Calculations on C5A3 (C5A3) with r²SCAN (remark: signs depend on the cell's orientation) yield a bare electronic contribution to r51 of 0.05 pm/V, a bare electronic contribution to r23 of -0.04 pm/V, a bare electronic contribution to r42 of -0.04 pm/V, a bare electronic contribution to r13 of 0.05 pm/V and a bare electronic contribution to r33 of 0.02 pm/V. Calculations on half-Heusler ThPtSn with r²SCAN (remark: signs depend on the cell's orientation) yield a bare electronic contribution to r41 of 2.27 pm/V. Calculations on Ag3TaS4 (P-43m, cubic) with r²SCAN and r²SCAN+rVV10 (remark: signs depend on the cell's orientation) yield a bare electronic contribution to r41 of 0.55 pm/V. Calculations on BaAg2SiSe2S2 (C2) with r²SCAN and r²SCAN+rVV10 (remark: signs depend on the cell's orientation) yield a bare electronic contribution to r32 of -0.57 pm/V, a bare electronic contribution to r43 of -0.54 pm/V, a bare electronic contribution to r12 of 0.96 pm/V, a bare electronic contribution to r61 of 0.83 pm/V, a bare electronic contribution to r22 of 0.97 pm/V and a bare electronic contribution to r63 of 0.12 pm/V. Calculations on Al2SnO4 (Ama2, orthorhombic) with r²SCAN (remark: signs depend on the cell's orientation) yield a bare electronic contribution to r51 of 0.31 pm/V, a bare electronic contribution to r13 of 0.31 pm/V, a bare electronic contribution to r23 of 0.22 pm/V, a bare electronic contribution to r42 of 0.19 pm/V and a bare electronic contribution to r33 of 0.85 pm/V. Calculations on lithium zinc orthogermanate (Li2ZnGeO4) (Pmn21, orthorhombic) with r²SCAN (remark: signs depend on the cell's orientation) yield a bare electronic contribution to r33 of -0.55 pm/V, a bare electronic contribution to r23 of 0.17 pm/V, a bare electronic contribution to r13 of 0.08 pm/V, a bare electronic contribution to r42 of 0.16 pm/V and a bare electronic contribution to r51 of 0.08 pm/V. With r²SCAN and r²SCAN+rVV10, we obtain for 4H-gallium monoselenide (remark: signs depend on the cell's orientation) a bare electronic contribution to r33 of 0.10 pm/V, a bare electronic contribution to r51 of 0.06 pm/V and a bare electronic contribution to r13 of 0.05 pm/V. With r²SCAN, we obtain for LaCuO3 (Ama2, orthorhombic) (remark: signs depend on the cell's orientation) a bare electronic contribution to r51 of 7.35 pm/V, a bare electronic contribution to r33 of 6.69 pm/V, a bare electronic contribution to r13 of 4.40 pm/V, a bare electronic contribution to r42 of 1.47 pm/V and a bare electronic contribution to r23 of 1.18 pm/V. With r²SCAN and r²SCAN+rVV10, we obtain for Cd3Zn2TeSe4 (Imm2, orthorhombic) (remark: signs depend on the cell's orientation) a bare electronic contribution to r42 of 3.05 pm/V, a bare electronic contribution to r23 of 2.94 pm/V, a bare electronic contribution to r51 of -2.24 pm/V, a bare electronic contribution to r13 of -2.22 pm/V and a bare electronic contribution to r33 of 0.48 pm/V. Calculations on RhSi2O(PO4)3 (P321, trigonal) with r²SCAN (remark: signs depend on the cell's orientation) yield a bare electronic contribution to r11 of 0.04 pm/V and a bare electronic contribution to r41 of 0.00 pm/V. With r²SCAN, we obtain for Mg2Sn3O8 (P63mc, hexagonal) (remark: signs depend on the cell's orientation) a bare electronic contribution to r33 of 0.66 pm/V, a bare electronic contribution to r13 of 0.00 pm/V and a bare electronic contribution to r51 of 0.00 pm/V. With r²SCAN, we obtain for CaY2HfO6 (R3, rhombohedral) (remark: signs depend on the cell's orientation) a bare electronic contribution to r13 of -0.13 pm/V, a bare electronic contribution to r11 of -0.18 pm/V, a bare electronic contribution to r33 of 0.06 pm/V, a bare electronic contribution to r51 of -0.14 pm/V, a bare electronic contribution to r22 of 0.00 pm/V and a bare electronic contribution to r41 of 0.00 pm/V. Calculations on zinc(II) chloride (ZnCl2) (Pna21, orthorhombic) with r²SCAN and r²SCAN+rVV10 (remark: signs depend on the cell's orientation) yield a bare electronic contribution to r33 of -0.67 pm/V, a bare electronic contribution to r23 of 0.34 pm/V, a bare electronic contribution to r51 of 0.38 pm/V, a bare electronic contribution to r13 of 0.38 pm/V and a bare electronic contribution to r42 of 0.33 pm/V. With r²SCAN, we obtain for half-Heusler LiGaSi (remark: signs depend on the cell's orientation) a bare electronic contribution to r41 of -0.74 pm/V. Calculations on Ba2Ag2TeSeF2 (P4mm, tetragonal) with r²SCAN (remark: signs depend on the cell's orientation) yield a bare electronic contribution to r13 of -0.36 pm/V, a bare electronic contribution to r51 of -0.46 pm/V and a bare electronic contribution to r33 of -0.22 pm/V. With r²SCAN, we obtain for ZnTi(SO4)3 (R3c) (remark: signs depend on the cell's orientation) a bare electronic contribution to r13 of -1.59 pm/V, a bare electronic contribution to r33 of 1.15 pm/V, a bare electronic contribution to r22 of -1.24 pm/V and a bare electronic contribution to r51 of -1.55 pm/V. Calculations on InGaN2 (Pmc21, orthorhombic) with r²SCAN (remark: signs depend on the cell's orientation) yield a bare electronic contribution to r13 of 0.99 pm/V, a bare electronic contribution to r51 of 0.97 pm/V, a bare electronic contribution to r33 of 0.16 pm/V, a bare electronic contribution to r23 of -0.08 pm/V and a bare electronic contribution to r42 of -0.08 pm/V. Calculations on RbBe2B2O4(BO3) (Pmn21) with r²SCAN (remark: signs depend on the cell's orientation) yield a bare electronic contribution to r33 of -0.46 pm/V, a bare electronic contribution to r23 of 0.21 pm/V, a bare electronic contribution to r42 of 0.23 pm/V, a bare electronic contribution to r51 of 0.06 pm/V and a bare electronic contribution to r13 of 0.06 pm/V. Calculations on Sb6O5F8 (P1, triclinic) with r²SCAN and r²SCAN+rVV10 (remark: signs depend on the cell's orientation) yield a bare electronic contribution to r51 of -0.58 pm/V, a bare electronic contribution to r33 of -1.05 pm/V, a bare electronic contribution to r11 of -0.89 pm/V, a bare electronic contribution to r42 of -0.59 pm/V, a bare electronic contribution to r61 of 0.12 pm/V and a bare electronic contribution to r23 of -0.61 pm/V. With r²SCAN, we obtain for RbBe2F5 (C2) (remark: signs depend on the cell's orientation) a bare electronic contribution to r43 of 0.06 pm/V, a bare electronic contribution to r32 of 0.06 pm/V, a bare electronic contribution to r63 of -0.02 pm/V, a bare electronic contribution to r52 of -0.02 pm/V, a bare electronic contribution to r12 of -0.10 pm/V and a bare electronic contribution to r41 of -0.02 pm/V. Calculations on Ba2MgAsP (Cmc21, orthorhombic) with r²SCAN and r²SCAN+rVV10 (remark: signs depend on the cell's orientation) yield a bare electronic contribution to r33 of -1.73 pm/V, a bare electronic contribution to r23 of 0.43 pm/V, a bare electronic contribution to r42 of 0.39 pm/V, a bare electronic contribution to r13 of 0.85 pm/V and a bare electronic contribution to r51 of 0.83 pm/V. With r²SCAN, we obtain for La2Ag2O2SeS (P4mm, tetragonal) (remark: signs depend on the cell's orientation) a bare electronic contribution to r33 of 0.21 pm/V, a bare electronic contribution to r51 of -0.17 pm/V and a bare electronic contribution to r13 of -0.16 pm/V. With r²SCAN, we obtain for tellurium(IV) oxide (TeO2) (C2, monoclinic) (remark: signs depend on the cell's orientation) a bare electronic contribution to r43 of -1.17 pm/V, a bare electronic contribution to r22 of -1.51 pm/V, a bare electronic contribution to r61 of -0.92 pm/V, a bare electronic contribution to r41 of 0.13 pm/V, a bare electronic contribution to r63 of 0.16 pm/V and a bare electronic contribution to r32 of -0.89 pm/V. Calculations on MgZnSnSe4 (I-4, tetragonal) with r²SCAN and r²SCAN+rVV10 (remark: signs depend on the cell's orientation) yield a bare electronic contribution to r41 of -3.97 pm/V, a bare electronic contribution to r63 of -4.28 pm/V, a bare electronic contribution to r51 of 0.70 pm/V and a bare electronic contribution to r13 of 0.76 pm/V.